formula & case & functional & remark & result \\
\hline
bond scission in CH₂C(C)CH* to give CH₂CC* and CH* on Ru(0001) with a pre-existing CN adlayer of density 3.9 nm⁻² & 1.02 nm² cell & optB88-vdW//rev-vdW-DF2 & the same calculation in rev-vdW-DF2 missed its lab check on clean surfaces' barriers; the layer rearranges into a higher form than its reference, and a lower one may exist & Ea of the reverse step, with the products adsorbed apart as the reference 1.01 eV \\
amorphous In-Ga-Zn oxide (In:Ga:Zn = 2:1:2) & O atom (bonded to 2 Ga and 2 Zn; 2.47 Å from the defect) at interstitial H (charge +1; as a hydroxyl; nearest metals Ga at 2.3 Å, Zn at 2.5 Å, In at 2.5 Å, Ga at 2.6 Å and Zn at 2.9 Å) & LAK on r2SCAN geometries & such values missed their lab check; a learned potential made the glass & oxygen-17 quadrupolar coupling C_Q 2.40 MHz \\
SnH₂(CF₃) + H⁺ + 2e⁻ channel in the electron ionization of gas-phase SnH₃(CF₃) & - & B2GP-PLYP-D3(BJ)//ωB97X-D3(BJ) & not checked against measurements & reaction threshold energy from thermochemistry at 0 K 16.73 eV \\
Mo₂N(001) slab (β phase, Mo/N termination) with MoO(HCl)(NH)Cl₂ adsorbed & - & rev-vdW-DF2 & some starts fell apart, so it may be short-lived & q_Bader(ads) -1.46 e; ΔΦ_ads at an area of 1.08 nm² per adsorbate -0.23 eV; maximum harmonic vibrational wavenumber of the adsorbate 3389 cm-1 \\